{"compound": "Hg3SnSe2Br6", "space_group": "C2/m", "method": "r2SCAN", "V/N [Å3/atom]": 32.8}